- Ag (silver), (111) surface, 21.1 Å thin film: PBE+D3 density of states within about 0.2 eV of the Fermi level 0.281 states/eV per atom
- In2Al3Sb2As3 in Cm, Si dopant on a Sb site (next to 1 Al and 3 In), site fraction 1/6: LDA (remark: doubtful: the moment doesn't fit the electron count, so bands are partly filled on this k-mesh) net spin moment of the cell 0.555 μB, largest spin moment on one atom 0.131 μB
- CdHgSe2 in P3m1, (11-20) surface, 4.3 Å thin film: PW91 electron affinity 3.53 eV
- Ta2Si in I4/mcm, (101) surface, 5.8 Å film: PBEsol density of states within about 0.2 eV of the Fermi level 0.857 states/eV per atom
- rock-salt scandium bismuthide, (001) surface, 5.9 Å thin film: PBEsol mean distance to the nearest neighbour 2.962 Å, distance between the film's outermost nuclei 3.440 Å, shortest distance between two atoms 2.962 Å
- Ga2Al3As5 in I-4m2, (100) surface, 8.1 Å thin film: PBE+D3(BJ) ionization potential 5.14 eV
- CoAl2 in P-3m1, neutral Co monovacancy, supercell size: 27 atoms: rSCAN density of states within about 0.4 eV of the Fermi level 0.492 states/eV per atom, spin polarisation near the Fermi level -20.66 %, net spin moment of the cell 6.171 μB, largest spin moment on one atom 0.961 μB
- Ti2CN in R-3m, (10-10) surface, 3.5 Å thin film: rev-vdW-DF2 work function 3.53 eV
- PdCdO3 in Cc, (010) surface, 21.3 Å thin film: HSE06 ionization potential 7.03 eV
- GeBi2Se4 in R3m, isolated sheet, 1 ML: LDA (remark: doubtful) work function 6.00 eV
- L12 Ni3Fe in Pm-3m, neutral Fe vacancy, 32-atom cell, Fe-rich: LDA formation energy 1.66 eV
- NaSb3F10 in P63, neutral Cu interstitial, pure-element reservoirs, 28-atom supercell: r2SCAN+D3(BJ)-ATM (remark: doubtful: it includes the strain energy of another functional's geometry) formation energy 2.68 eV
- MoSeTe in P63mc, isolated sheet, 2-layer: MS2 (remark: doubtful) electron affinity 4.99 eV
- B19 MoPt, (001) surface, 4.9 Å thin film: MACE-MPA-0 (machine-learned potential) surface energy 1.98 J/m²
- GeSi2 in P1: GFN1-xTB (tight binding) computed widest gap near the Fermi level 0.267 eV, computed gap between filled and empty levels 0.267 eV
- NbWSe4 in Cm, sheet, 2 layers: r2SCAN+SOC work function 5.53 eV
- ZnSnTe2 in P4/mmm: PBEsol shear modulus (Hill average) 21.43 GPa, Young's modulus (Hill average) 56.62 GPa, energy of mixing from SnTe and ZnTe in the Fm-3m structure 57.96 meV/atom, Poisson's ratio (Hill average) 0.321, longitudinal speed of sound in a polycrystal 3.471 km/s, transverse speed of sound in a polycrystal 1.782 km/s
- Pt (platinum), Ga on a lattice site, site fraction 1/27: PBE (remark: doubtful) density of states within about 0.4 eV of the Fermi level 1.359 states/eV per atom
- ZrRuP (zirconium ruthenium phosphide) in Pnma, (001) surface, 7.3 Å thin film: r2SCAN+rVV10 computed band gap 0.00 eV [experiment: bulk ZrRuP (C37, Pnma): band gap = 0 eV (a metal, no gap)]
- 2H-silver aluminate, Hg dopant on an Al site, 12.5% Hg doping, +1% biaxial strain in the (0001) plane: PBEsol net spin moment of the cell 0.992 μB, largest spin moment on one atom 0.200 μB
- In5Al3P3Sb5 in Pm: SevenNet-l3i5 (machine-learned potential) volume 30.1 Å³ per atom
- Nb6SiC2N3 in Amm2: PBE (remark: doubtful: the cell and its end members may not have kept one structure) energy of mixing from Nb2CN and Nb2SiN in the Amm2 structure 114.7 meV/atom
- B2 NiMn: PBEsol density of states within about 0.2 eV of the Fermi level 0.764 states/eV per atom, mean Fermi velocity 3.536 10⁵ m/s, spin polarisation near the Fermi level -64.16 %, largest spin moment on one atom 3.428 μB
- AlB3P2As2 in R3m, neutral Al monovacancy, supercell size: 32 atoms: LDA mean outward shift of the defect site's first shell of neighbours -0.282 Å, largest shift of a host atom 0.369 Å
- In3GaTeSe3 in P3m1, neutral In on the Ga site, supercell size: 32 atoms: PBE+D3(BJ) computed widest gap near the Fermi level 0.310 eV, computed gap between filled and empty levels 0.310 eV
- MnP-type platinum monogermanide, (010) surface, 5.5 Å thin film: PBEsol mean distance to the nearest neighbour 2.461 Å, distance between the film's outermost nuclei 3.711 Å, shortest distance between two atoms 2.439 Å
- LiAlSi in P4/nmm, neutral Li on the Al site, supercell size: 24 atoms: r2SCAN mean outward shift of the defect site's first shell of neighbours -0.034 Å, largest shift of a host atom 0.145 Å
- Sn4S3Se in Pm, isolated sheet, 1 ML: rev-vdW-DF2 (remark: doubtful) cleavage energy 0.49 J/m²
- ZrWMo2Se2Te6 in Pm: r2SCAN+rVV10 (remark: doubtful: it includes the strain energy of another functional's geometry) energy of mixing from WMoSeTe3 and ZrMoSeTe3 in the Pm structure 33.93 meV/atom
- YSc2N3 in Cmcm: r2SCAN formation energy -2.05 eV per atom
- orthorhombic magnesium germanium nitride in Pna21: MACE-MPA-0 (machine-learned potential) volume 12.2 Å³ per atom
- InAl2P3 in P3m1, neutral Al on the P site (next to 1 Al and 3 In), pure-element reservoirs, 24-atom supercell: PBE (remark: doubtful) formation energy 2.69 eV